DFT results

Task: estimate the HSE06 result for K$_3$Cu$_2$F$_7$ (space group Immm).
Answer: largest atomic moment 0.82 μB and magnetisation 0.00 T

Task: estimate the r2SCAN+U result for RbMnOCl$_2$ (space group I4/mcm).
Answer: formation energy -1.75 eV/atom

Q: What does r2SCAN give for Ag$_6$GeO$_4$I$_2$ (space group R3)?
A: The density is 6.58 g/cm³ and the cohesive energy is 3.20 eV/atom.

Q: What does r2SCAN+rVV10 give for NaSbO2(OH)2 (space group Fdd2)?
A: The shear modulus is 63 GPa and the Young's modulus is 159 GPa.

Q: What does PBE give for YGa$_6$ (space group P4/nbm)?
A: The density is 6.17 g/cm³, the energy above competing phases is -16 meV/atom, the cohesive energy is 3.17 eV/atom and the states at Fermi level is 0.18 per eV per atom.

Q: What does an optimally tuned hybrid (PBE-based) give for Ga2SbAs (space group I-42d)?
A: The tuned share of exact exchange at short range is 25.1 % and the spread of the Wannier function that it's tuned on is 4.71 Å².

Q: What does r2SCAN+U+rVV10 give for Rb2CrGeCl6 (space group I4/mmm)?
A: The volume is 26.4 Å³/atom.

Q: What does r2SCAN+U give for LaCrO3 (space group Pnma)?
A: The largest altermagnetic splitting is 0.11 eV, the mean altermagnetic splitting is 0.017 eV and the lead of the best altermagnetic order over the best other is 9.1 meV per magnetic atom.